formula; space group; theory; DOS within ~0.4 eV of EF [states/eV per atom]
MgTa₁₁Si₈; P4/m, tetragonal; DFT-r2SCAN; 0.334